First-principles data

Ca₃AlAs₃ [Pnma, No. 62] by r²SCAN -> theoretical density 3.59 g/cm³, signed distance to the hull of all other phases (positive above) -30 meV per atom, cohesive energy per atom 3.90 eV per atom